Computed values

| Formula | Space group | System | Functional | Magnetic moment [μ_B/atom] |
|---|---|---|---|---|
| VAsF | #65 | - | GGA-PBEsol | 0.00 |
| VSi | #216 | - | GGA-PBEsol | 0.28 |
| SbVS4 | #187 | - | PBE+D3(BJ) | 0.13 |
| CaMnN2 | #194 | FM state | GGA-PBE | 0.74 |
| FeCoPtNi5 | P4/mmm | +2.4% uniaxial strain along [110] | GGA-PBEsol | 1.04 |
| HfCoNiSi2 | #119 | +2.25% [100]/[001] shear strain | GGA-PBEsol | 0.08 |
| VAlO3 | #161 | collinear AFM, moments changing sign from one (0001) plane to the next | GGA-PBE | 0.00 |
| WTiV2Se8 | #12 | - | r2SCAN+rVV10 | 0.31 |